Computed values

| Compound | Symmetry | Theory | Result |
|---|---|---|---|
| TbAg2Si2 | I4/mmm | DFT (r2SCAN) | absorption of a small sphere in water (400 to 700 nm) 16 μm²/μm³; absorption of a small sphere in water (700 to 1350 nm) 6.9 μm²/μm³ |
| PtRh3Se8 | C2/m | r2SCAN+rVV10 | permittivity at 633 nm (ε1) 5.7; permittivity at 633 nm (ε2) 16 |